DFT results

We ran r2SCAN on a (11-20)-oriented LaLi2NaP2 surface (No. 164) (4.3 Å thin film) and found that its surface formation energy is 0.8 J/m^2.

When a (110)-oriented ZnMoZrHf surface (No. 216) (9.3 Å thin film) is calculated with r2SCAN+SOC (remark: doubtful: it includes the strain energy of another functional's geometry), the surface formation energy is 2.0 J/m^2.

We ran PET-OMat-S (machine-learned potential) on a (001)-oriented CoCr3 surface (No. 63) (6.0 Å thin film) and found that its surface formation energy is 2.8 J/m^2.

We ran r2SCAN on a (010)-oriented CeSr2O4 surface (No. 55) (5.1 Å thin film) and found that its surface formation energy is 1.0 J/m^2.

We ran optPBE-vdW on the (001) surface of TlI3 (Pnma) (9.6 Å film) (remark: doubtful: it includes the strain energy of another functional's geometry) and found that its surface formation energy is 0.2 J/m^2.

We ran r2SCAN+SOC on the (010) surface of ZnWO4 (P21/c) (9.3 Å film) and found that its surface formation energy is 0.2 J/m^2.

When a (10-10)-oriented Zn3Rh2IrZr3 surface (No. 189) (12.6 Å thin film) is calculated with HSE06 (remark: doubtful: it includes the strain energy of another functional's geometry), the surface formation energy is 1.8 J/m^2.

We ran r2SCAN on a (100)-oriented SnTe3 surface (No. 129) (6.6 Å thin film) and found that its surface formation energy is 0.2 J/m^2.

When the (110) surface of Ca2Ti2SnO8 (C2/m) (10.5 Å film) is calculated with HSE06 (remark: doubtful: it includes the strain energy of another functional's geometry), the surface formation energy is 0.9 J/m^2.

When a (110)-oriented SnZrS4 surface (No. 74) (7.7 Å thin film) is calculated with PBEsol, the surface formation energy is 0.4 J/m^2.

When a (001)-oriented ZrGe3 surface (No. 63) (7.6 Å thin film) is calculated with PET-OMat-S (machine-learned potential), the surface formation energy is 0.9 J/m^2.

We ran PBEsol on a (11-20)-oriented PdMnS2 surface (No. 166) (6.2 Å thin film) and found that its surface formation energy is 0.7 J/m^2.